Calculated properties

YZr2Cu (Immm) by r²SCAN -> plasma energy ħω_p 4.02 eV, √⟨v_F²⟩ 3.91 ×10⁵ m/s, resistivity–mean free path product (ρλ) 12.6 ×10⁻¹⁶ Ω m², lowest Drude plasma frequency 3.16 eV, plasma frequency along the direction where it is highest 4.48 eV, ρλ along the most favorable axis 10.1 ×10⁻¹⁶ Ω m²